cubic Y2O3, Si atom occupying an Y lattice site paired with a H interstitial defect (Si_Y–H_i), charge +1, spin 1/2, on the Y site with 6 O at a mean 2.28 Å, about C1 symmetry, nucleus: Y with 6 O at 2.22 to 2.34 Å, 3.57 Å from the atom with the most spin; HSE06 (remark: this charge is never the stable one; the isotropic part lacks core polarization); ⁸⁹Y isotropic hyperfine coupling constant -7.88 MHz; Y-89 axial HFCC b (A∥ = a_iso + 2b) -0.63 MHz
HfO2 (Pca2_1, no. 29), Y atom occupying a Hf lattice site paired with the O vacancy (Y_Hf–V_O), charge 0, spin 1/2, on the O site with 3 Hf at a mean 2.10 Å, about C1 symmetry, nucleus: Y with 7 O at 2.21 to 3.01 Å, part of the defect, 3.79 Å from the atom with the most spin; DD-PBE0 on HSE06 geometries (remark: hardly checked against measurements for such a metal; the electron may be partly the host's own; the isotropic part lacks core polarization); ⁸⁹Y isotropic hyperfine coupling constant -75.2 MHz; Y-89 axial HFCC b (A∥ = a_iso + 2b) -6.42 MHz